LAK on r²SCAN geometries run on amorphous 4:1:1 indium-gallium-zinc oxide, In atom (bonded to 5 O; 3.09 Å from the defect) at interstitial H (charge -1; as H on metal; nearest metals In at 1.9 Å, In at 2.0 Å, Ga at 2.8 Å, In at 3.0 Å and In at 3.1 Å) (remark: such values missed their lab check, which had only other elements; a learned potential made the glass; usually not the lowest form at this charge) finished: C_Q(¹¹⁵In) = -171 MHz
HSE06 run on SiO2 on Si(001) (model 3), Si atom (bonded to 2 O at 1.64 to 1.92 Å and 2 Si at 2.35 to 2.38 Å; 4.1 Å from the defect's centre; 0.9 Å into the Si from the interface) at a Si vacancy (charge 0; 0.6 Å into the Si from the interface) in a stack (remark: one small model of the interface; includes a wider rearrangement of the stack; atoms move off their sites) finished: ground-state intrinsic atomic orbital (IAO) charge on the silicon atom = 0.89 e
HSE06 on r²SCAN geometries run on amorphous In-Ga-O with In:Ga = 1:1, In atom (bonded to 6 O; to 5 O without the defect; 3.83 Å from the defect) at an O vacancy holding one H (charge -1; as H on metal; the missing O was bonded to 2 In and 1 Ga; nearest metals In at 1.8 Å, In at 2.1 Å, Ga at 2.1 Å, In at 3.7 Å and Ga at 3.7 Å) (remark: such values missed their lab check, which had only other elements; a learned potential made the glass; metals trap two of the electrons, and in HSE06 such forms are almost never as stable as charge +1) finished: C_Q(¹¹⁵In) = -118 MHz
r²SCAN + a Boltzmann size-effect model run on tetragonal Ta2Si [I4/mcm, #140], (001) top surface, current in that plane and perpendicular to [100], single crystal with fully diffuse surfaces (remark: not checked against measurements; its bulk resistivity comes from a calculation that missed its lab check) finished: thin-film resistivity at 295 K and 5 nm thickness = 64.5 μΩ-cm, thin-film resistivity at 295 K and 10 nm thickness = 53.3 μΩ-cm, thin-film resistivity at 295 K and 20 nm thickness = 47.8 μΩ-cm
RPBE//r²SCAN+rVV10 run on Si(100)-(2×1) slab fully Cl-capped at the dimers, one Cl per dimer atom, etch step (*Si)2(*SiCl)SiCl + HCl(g) → (*Si)2SiCl2 + *SiHCl (HCl breaking the Si-Si dimer bond), 1.18 nm² cell (remark: not checked against measurements) finished: energy of adsorption before the reaction step (negative if bound) = 0.04 eV, reaction energy referenced to the separated reactants = 0.84 eV
HSE06 run on sinoite (Si2N2O), vacancy–fluorine complex (Va_N–F_O), charge -1, spin 1/2, about C1 symmetry, nucleus: N with 3 Si at 1.69 to 1.82 Å, 1.82 Å from the atom with the most spin finished: ¹⁴N isotropic hyperfine coupling constant = 28.0 MHz, dipolar hyperfine coupling T of ¹⁴N (A∥ = A_iso + 2T) = 2.09 MHz, ¹⁴N quadrupole coupling constant e²qQ/h = -2.03 MHz, η = 0.26, Voronoi spin population of the atom = 0.052 electrons, spin-up minus spin-down s occupation in the atom's PAW sphere = 0.009 electrons
PBEsol ΔSCF on r²SCAN+rVV10 geometries run on bare (10-10) facet of hexagonal wurtzite ZnO, C atom (in C4H12HfN2; bonded to 3 H and N; C-N 1.47 Å; one of 3 alike) of the adsorbed product of the step Hf(NMe2)3* → Hf(NMe2)2* + NMe2* (earlier: Hf(NMe2)4 dissociates at its bond to NMe2), coverage 0.75 per nm² (remark: its lab check passed, but had no case like this; the product may have lower forms) finished: carbon 1s ionisation energy referred to the adsorbate-free surface's vacuum level after calibration against a single measured line = 290.61 eV
r2SCAN run on amorphous InGaZnO4 (cooled at 270 K/ps), In atom (bonded to 6 O; 2.79 Å from the defect) at interstitial H (charge +1; as a hydroxyl; nearest metals In at 2.7 Å, Zn at 2.8 Å, In at 2.8 Å, In at 3.1 Å and In at 3.1 Å) (remark: not checked against measurements; a learned potential made the glass; includes a lasting rearrangement of the glass; without the cell's charged background, about 0.2 eV higher per unit of positive charge; with the core hole its sign may differ) finished: ΔE_B(In 1s, initial state) with respect to the pristine-film In average = -0.06 eV, initial-state ΔBE(In 1s) vs. the same atom without the defect = -0.01 eV
ωB97M-V//ωB97X-D3(BJ) run on gas-phase ion-pair formation e⁻ + SiMe2Cl2 → SiMe2Cl⁺ + Cl⁻ + e⁻ (remark: not checked against measurements) finished: thermochemical threshold at 0 K = 8.01 eV
r2SCAN run on monoclinic HfO2 [P21/c], N on O's site next to N on O's site, charge +4, at a 3-fold site of O, C1 symmetry, atom: the other of the defect's two N, with 1 N and 2 Hf as neighbours finished: maximum eigenvalue of the atom's 3×3 on-site Hessian block (all other atoms frozen) = 128.7 eV/Å², on-site force constant along the intermediate principal axis (all other atoms fixed) = 7.55 eV/Å², self-force constant along the softest principal axis with the rest of the lattice frozen = 5.13 eV/Å²
PBE0-D3(BJ)//ωB97X-D3(BJ) run on gaseous InHI2, name: hydridodiiodoindium (remark: not checked against measurements) finished: first vertical ionization energy = 9.20 eV, first adiabatic ionization energy = 8.95 eV, adiabatic EA = 1.86 eV
r²SCAN ΔSCF run on wurtzite GaN [P63mc], Si on Ga's site, charge +1, atom: N with 1 Si at 1.78 Å and 3 Ga at 2.01 to 2.02 Å, 1.8 Å from the defect (remark: such values missed their lab check) finished: N 1s XPS chemical shift relative to the defect-free host = 0.88 eV, N 1s initial-state CLS vs. defect-free bulk = 0.78 eV, final-state contribution to the N 1s core-level shift relative to the perfect crystal = 0.10 eV
B3LYP-D4/C-PCM with no outer waters run on [Hf(NH2O)(OH)3(H2O)2] in aqueous solution, distorted pentagonal bipyramidal, singlet, ligand bound by 1 O on N and 1 amine N; ligand, in any protonation state: hydroxylamine finished: O–H distance for the bond involving the most positive hydrogen atom = 0.971 Å, vibrational zero-point energy = 304.4 kJ/mol, co-ordination number of the hafnium centre = 7
r²SCAN+rVV10 run on clean MgO(100), N atom (bonded to 3 H, and to Mg of the surface) of intact adsorbed NH3, coverage 0.71 per nm² finished: r(N-H) = 1.01 Å, N–Mg bond length to the surface = 2.23 Å, height z (z = 0 at the top heavy atom of the adsorbate-free surface) = 2.3 Å
CCSD(T)//ωB97X-D3(BJ) run on gaseous InH(OEt), name: ethoxohydridoindium (remark: not checked against measurements) finished: first vertical ionization energy = 7.73 eV, first adiabatic ionization energy = 6.78 eV, vertical electron affinity = 1.40 eV, adiabatic EA = 1.91 eV, E(neutral) − E(anion) at the anion's equilibrium geometry = 2.24 eV
RPBE run on W [Im-3m], interstitial F, in the lowest form on its migration path (remark: the same calculation in PBEsol missed its lab check) finished: Ω_rel = 11.9 Å³
LDA run on rutile TiO2/ZrO2 (100) superlattice, 5 and 1 cation planes in turn, stress-free, space group P2, the ideal rutile cell's axes, single domain at 0 K and fixed strain (remark: the same calculation in r2SCAN+rVV10 missed its lab check; the rutile cell can't hold a distortion that may lower it; functionals disagree on how polar it is; the cell is polar, so this may be a frozen ferroelectric's response; its symmetry isn't settled; undoped rutile TiO2 comes out much too soft) finished: out-of-plane ε_r between E = ±1 MV/cm = 121, field-induced out-of-plane polarization at 1 MV/cm = 10.61 μC cm⁻², stored energy density U at 1 MV/cm along the stacking direction = 5.23 J/cm³
PBEsol ΔSCF on r²SCAN+rVV10 geometries run on bare Mo(110), Cl atom (in Cl3Ti; bonded to Ti, and to 2 Mo of the surface; Cl-Ti 2.46 Å, Cl-surface Mo 2.56 to 2.87 Å) of the adsorbed product of the step TiCl4 → TiCl3* + Cl*, coverage 0.89 per nm² (remark: not checked against measurements; the product may have lower forms) finished: chemical shift of the chlorine 2p3/2 binding energy relative to chlorine bonded to titanium in TiCl4 vapour, corrected by adding the work function of the adsorbate-free surface = -2.00 eV
r²SCAN+rVV10 run on SiCO glass without hydrogen (carbon content 9 at.%, represented by Si42C10O64), one Kr atom (remark: not checked against measurements; the glass is a bond-switching model) finished: permeation energy barrier ΔE_perm (top of the easiest pathway through the glass, with the free gas as zero), median value for 5 cells = 1.36 eV, permeation activation energy E_P including zero-point energy (highest point of the easiest path across the glass, gas-phase reference, 5-cell median) = 1.38 eV, activation energy for diffusion, from the most stable site to the top of the easiest path through the glass (median of 5 cells) = 1.70 eV, diffusion barrier height ΔE‡ + ΔZPE (highest point of the easiest path through the glass minus the lowest site, median of 5 cells) = 1.72 eV
r2SCAN run on an extra Ni atom in amorphous Al2O3, charge +2, mean over cells' lowest sites (remark: this method missed its lab check; a learned potential made the glass) finished: nearest-neighbor distance of Ni = 1.90 Å
PBEsol run on orthorhombic Pca2_1 Hf0.5Zr0.5O2 with Y and Gd on 3.12% and 3.12% of the cation sites and compensating V_O on 1.56% of the O sites, stress-free, one quasi-random Hf15Zr15YGdO63 cell, uniform polarization reversal with oxygen crossing the cation planes, through Pbcm (remark: the same calculation in r2SCAN+rVV10 missed its lab check; real films switch at far lower fields) finished: intrinsic coercive field from the maximum slope of the switching path, forward = 17.4 MV/cm, intrinsic coercive field from max. dE/dP along the path, backward switching = 16.6 MV/cm
transition-state theory on rev-vdW-DF2//r²SCAN+rVV10 run on clean Cu(111), reaction HfCp(NMe2)3 → C11H22HfN3* + H* (by C-H scission; HfCp(NMe2)3 = (cyclopentadienyl)tris(dimethylamido)hafnium) at a full inhibitor layer of pyrrole (bound by pyrrole → C4H4N* + ½ H2; 4.0 per nm²), less one molecule per cell,, 1.48 nm² cell, gas at 10 Pa (remark: not checked against measurements; a product has no bond to the surface, and might desorb; with estimated vibrations) finished: log10(k_−1/s⁻¹) for the reverse step at 250 °C = 10.6
r²SCAN+rVV10 run on short-circuited TaC(111)/wz-Al0.67Sc0.33N(0001)/TaC(111) heterostructure with each electrode terminated by its Ta plane, 8 cation planes thick, ordered alloy with zigzag chains of the rarer cation, rock-salt TaC strained to fit the film, abrupt single-domain model, planes counted from the interface that the polarization points away from (remark: not checked against measurements) finished: out-of-plane component of the cation–anion relative polar displacement for cation layer 1 = 0.45 Å, out-of-plane component of the cation–anion relative polar displacement for cation layer 2 = 0.46 Å, out-of-plane component of the cation–anion relative polar displacement for cation layer 3 = 0.45 Å, out-of-plane component of the cation–anion relative polar displacement for cation layer 4 = 0.45 Å, out-of-plane component of the cation–anion relative polar displacement for cation layer 5 = 0.45 Å, out-of-plane component of the cation–anion relative polar displacement for cation layer 6 = 0.45 Å
transition-state theory on rev-vdW-DF2//r²SCAN+rVV10 run on bare Ru(0001), reaction Hf(NMe2)4 → C8H23HfN4* + H* (by C-H scission; Hf(NMe2)4 = tetrakis(dimethylamido)hafnium) at a full inhibitor layer of methanesulfonic acid (bound by MeSO3H → CH3SO3* + ½ H2; 5.7 per nm²), 1.57 nm² cell, gas at 10 Pa (remark: not checked against measurements; an inhibitor lifts off the surface, over an unknown barrier; includes a rearrangement of the surface; the inhibitors move aside, over an unknown barrier; with estimated vibrations) finished: Arrhenius activation energy of the reaction from the adsorbed state at 250 °C = 0.61 eV, log10[k(250 °C)/s⁻¹] for the adsorbed precursor state reacting = 2.8, log10 of the probability of reaction per gas-surface collision at 250 °C = -11.9